First-principles data

BaPd<sub>2</sub>Ge<sub>2</sub> (I4/mmm) by GGA-PBE -> magnetic moment 0.00 μ_B/atom
Tl3ScF6 (R-3) by r²SCAN -> magnetic moment 0.00 μ_B/atom
LiTlSe (Pnma) by HSE -> magnetic moment 0.00 μ_B/atom
Rb<sub>2</sub>NaAs (P6<sub>3</sub>/mmc) by r²SCAN -> magnetic moment 0.00 μ_B/atom
Lu<sub>5</sub>PtTe<sub>4</sub> (I4/m) by r²SCAN+rVV10 -> magnetic moment 0.00 μ_B/atom
PbO2 (P-3m1) by r²SCAN -> magnetic moment 0.00 μ_B/atom
LaRu<sub>2</sub>CP (Cmcm) by r²SCAN -> magnetic moment 0.00 μ_B/atom
Rb<sub>2</sub>ZrPdAs<sub>2</sub> (P-4m2) by r²SCAN+rVV10 -> magnetic moment 0.00 μ_B/atom
(NH4)2Te (Fm-3m) by r²SCAN+D4 -> magnetic moment 0.00 μ_B/atom
Sr<sub>2</sub>Pr<sub>5</sub>Pt<sub>7</sub> (Pnma) by r²SCAN+rVV10 (remark: 4f moments left out) -> magnetic moment 0.00 μ_B/atom
NaLi<sub>3</sub>Zn<sub>2</sub>Cl<sub>8</sub> (P2<sub>1</sub>/m) by r²SCAN+rVV10 -> magnetic moment 0.00 μ_B/atom
Mo<sub>3</sub>B (Cmcm) by GGA-PBEsol -> magnetic moment 0.00 μ_B/atom
TlSbS<sub>2</sub> (C2/c) by HSE -> magnetic moment 0.00 μ_B/atom
hexagonal YGaO<sub>3</sub> (P6<sub>3</sub>cm) by r²SCAN -> magnetic moment 0.00 μ_B/atom
CaAlSn (P3m1) by r²SCAN -> magnetic moment 0.00 μ_B/atom
KSrMoN<sub>3</sub> (Cc) by BEEF-vdW -> magnetic moment 0.00 μ_B/atom
Cs3MgH4F (I4/mcm) by r²SCAN -> magnetic moment 0.00 μ_B/atom
Tl<sub>2</sub>IBr (P6<sub>3</sub>/mmc) by r²SCAN -> magnetic moment 0.00 μ_B/atom
SbSeBr (Pnma) by r²SCAN+rVV10 -> magnetic moment 0.00 μ_B/atom
BaCaTe<sub>2</sub>S<sub>6</sub> (R3) by r²SCAN -> magnetic moment 0.00 μ_B/atom
LiSrBr3 (Cmcm) by r²SCAN+rVV10 -> magnetic moment 0.00 μ_B/atom
InGa<sub>2</sub>Se<sub>3</sub> (Cm) by r²SCAN+rVV10 -> magnetic moment 0.00 μ_B/atom
BPO<sub>4</sub> (P-43n) by r²SCAN+rVV10 -> magnetic moment 0.00 μ_B/atom
RbGaGe2O6 (C2221) by r²SCAN -> magnetic moment 0.00 μ_B/atom